First-principles data

Q: What does DFT-PBEsol give for triclinic Al2Ga12Li21 [P-1] (two dopants in close proximity)?
A: The shortest distance between the two Al atoms is 2.698 Å.